Crystal & Symmetry & System & Method & Remark & Result \\
\hline
Ti3Al & P63/mmc & disorder due to antisite defects, chemical long-range order 0.00 on a scale from 0 for random to 1 for ordered, stationary atoms, mean over directions & PBEsol + Kubo-Greenwood & not checked against measurements & ρ_0 178 μΩ·cm \\
gas-phase reaction TiCl3(OEt) → TiCl3 + OEt & - & - & PBE0-D3(BJ) & not checked against measurements & bond strength as the dissociation enthalpy at T = 298 K 376.4 kJ mol⁻¹; reaction entropy ΔS_r (298 K, 1 bar) 177 J/(mol K) \\
(0001)-oriented graphite & - & one impact of a neutral 42 eV Ar atom, normal incidence, impact parameters 0.70 and 0.72 Å to two top-layer C atoms, slab at 0 K, depth measured from the topmost host atom, positive inward & r²SCAN molecular dynamics & one trajectory, not a mean & ΔE_pot(t = 171.7 fs) 13.38 eV; ΔE_pot(t = 254.2 fs) 12.46 eV \\
clean Si-Co-Si trilayer-terminated CoSi2(111) & - & surface Si atom (bonded to 3 Co and 2 Si, and to N of the adsorbate; level with the adsorbate-free surface's top heavy atom; one of 2 alike) beside intact adsorbed SiH(NMe2)3, adsorbed at an areal density of 0.91/nm² & r²SCAN ΔSCF on r²SCAN+rVV10 geometries & its lab check passed, but had no case like this; at best metastable, as a reacted form is lower & BE(Si 2p3/2) relative to the Fermi edge with single-line experimental calibration 99.39 eV; Si 2p3/2 binding energy shift relative to the substrate peak 0.00 eV; initial-state component of the Si 2p3/2 binding energy shift with respect to the substrate line 0.12 eV; final-state contribution to the Si 2p3/2 core-level shift relative to the substrate peak -0.12 eV \\
low quartz (SiO2) & - & F–P defect pair (FO–PSi), charge +1, spin 1/2, about C1 symmetry, nucleus: F with 1 Si at 1.59 Å, part of the defect, 2.87 Å from the atom with the most spin & HSE & this charge is never the stable one & spin-up minus spin-down electron count in the atom's Voronoi cell 0.001 electrons \\
CH3CH* on Rh(211) & - & - & r²SCAN+rVV10//rev-vdW-DF2 & the same calculation in rev-vdW-DF2 missed its lab check; the slab's lower magnetic state isn't used & formation energy (reference species: CH4(g), H2(g)) 1.01 eV \\
ligand-to-surface H transfer converting Ru(CH3CH(CH2)CH3)Cl(CO)3* to Ru(CH3C(CH2)CH3)Cl(CO)3* + H* on RuAl(100) (Al-terminated) & - & - & harmonic transition-state theory on RPBE//rev-vdW-DF2 & the barrier may be too low, as DFT didn't follow the whole path; a much lower path may exist; no saddle was found on the path & log₁₀ of the forward rate constant k_f (s⁻¹) at 200 °C -1.4; log₁₀ of the forward rate constant k_f (s⁻¹) at 300 °C 1.1; log₁₀ of the forward rate constant k_f (s⁻¹) at 400 °C 2.9; log10 k_b (s⁻¹ per site, unit coverages) at 300 °C 4.5 \\
fluorinated β-Ga2O3(010), with 11.6 F per nm² & - & ligand transfer F* + AlH(CH3)2 → H* + AlF(CH3)2, which hands H to a top Ga atom (originally bonded to 3 F and 2 O), 1.37 nm² cell & r²SCAN+rVV10 & the surface is metastable, as it has a lower form & d(H–Ga) of the new bond in the product 1.51 Å \\
3C-SiC & - & interstitial Ar (Ar_i) & DD-RSH-CAM & the carriers may be the host's own; a lower state may be missing; this method missed its lab check & (+/2+) level relative to the valence band maximum 1.56 eV; (+/2+) level's depth below the conduction band minimum 0.88 eV; (0/+) level relative to the valence band maximum 2.16 eV; (0/+) level's depth below the conduction band minimum 0.28 eV \\
the first transition state in the aqueous oxidation of the Si-Si bond of SiH2(OH)-SiH2CH3 (a cluster model of carbon-doped silicon) by H2O2 & - & 3 further explicit waters, etchant at 1 mol/L, multistep oxidation; at this point: Si-O forms and 2 H transfers & ωB97M-V/SMD//B3LYP-D4 & - & Si(central)–Si(leaving) Wiberg index 0.90; IAO-derived charge of the silicon center 0.90 e; net atomic charge of the leaving Si from IAO population analysis 0.55 e; WBI of the forming Si–O bond 0.38 \\
amorphous HfO2 with 6.7 OH per nm² & - & inhibitor layer of 1,3-dimethylimidazol-2-ylidene (bound by IMe + H* → C5H9N2*), 1.19 nm² cell & r²SCAN+rVV10 & this method missed its lab check on layers' densities and losses; one more molecule would fit; one patch of a glass that a learned potential made & stepwise reaction energy per added molecule for a coverage increase from 0 to 0.8 molecules/nm² -1.89 eV; stepwise reaction energy per added molecule for a coverage increase from 0.8 to 1.7 molecules/nm² -1.12 eV \\
a parallel bilayer of InSe in AbbA BccB stacking & - & at -2% biaxial strain, sites lettered from the bottom, anions in capitals & optB86b-vdW & not checked against measurements; sensitive to the choice of valence shells & vdW gap d_vdW (atomic plane to atomic plane) 3.056 Å \\
InGaZnO4 & P2/m & O vacancy (VO), Ga and Zn ordered in rows, charge +2, on the O site with 1 Ga at 1.94 Å and 3 In at 2.21 to 2.23 Å, atom: O with 2 Ga at 1.89 to 1.90 Å and 2 Zn at 2.06 Å, 4.1 Å from the defect & HSE06 ΔSCF on r²SCAN geometries & such values missed their lab check & O 1s core-level shift relative to the same site in the perfect crystal 1.55 eV; O 1s XPS chemical shift vs. the mean of all oxygen sites in the defect-free crystal 1.62 eV \\
oxygen interstitial close to the amorphous SiO2/amorphous InGaZnO4 interface & - & 0.4 Å into the amorphous InGaZnO4 from interface 2, bonded to 1 O + 1 Si at charge +1, bonded to 1 Si + 1 Zn at charge -2 & r²SCAN & one site in one model; shallow levels aren't counted; the defect moves or rebonds away from this site & equilibrium trap charge state with E_F at E_v of a-InGaZnO4 0.00 e; stable charge state at the CBM of amorphous InGaZnO4 -2 e \\
formation of MoO(NH2)Cl2* and H* from MoO(NH3)Cl2* on the Mo/N-terminated β-Mo2N(001) slab & - & - & optB88-vdW//rev-vdW-DF2 & this method puts whole depositions too far uphill & reaction energy for separately adsorbed reactants and products -1.03 eV \\
adsorbate-free Co (0001) facet & - & O atom (in Cl3MoO; bonded to Mo, and to 3 Co of the surface) of the adsorbed product of the step MoOCl4 → MoOCl3* + Cl*, adsorbed at an areal density of 1.19/nm² & r²SCAN+rVV10 & the product may have lower forms & oxygen–molybdenum bond length 1.98 Å; minimum O–Co bond distance to the substrate 1.96 Å; d_max(O–Co) to the surface 2.10 Å; height above the topmost non-hydrogen atom of the adsorbate-free surface 1.4 Å \\